Simulation summary

r2SCAN predicts that cubic Ga5Bi3O12 in Ia-3d has a ρ_calc of 7.88 g/cm^3, a decomposition energy ΔE_d (compound minus competing phases) of 25 meV per atom and a cohesive energy of 4.54 eV atom⁻¹. r2SCAN gives rhombohedral Ta9N4 in R-3m a ρ_calc of 15.66 g/cm^3, a decomposition energy ΔE_d (compound minus competing phases) of 15 meV per atom, a cohesive energy of 7.92 eV atom⁻¹ and an electronic DOS g(E_F) of 0.38 per eV per atom. r2SCAN predicts that monoclinic Ga2Pd6B in P2_1/c has a ρ_calc of 10.28 g/cm^3, a cohesive energy of 4.55 eV atom⁻¹ and an electronic DOS g(E_F) of 0.336 per eV per atom. r2SCAN predicts that monoclinic AlMn in C2/m has a ρ_calc of 4.86 g/cm^3, a decomposition energy ΔE_d (compound minus competing phases) of 24 meV per atom, a cohesive energy of 3.71 eV atom⁻¹ and an electronic DOS g(E_F) of 0.39 per eV per atom. As measured, AlMn (τ (L1_0), P4/mmm) has a density of 5.2 g/cm³.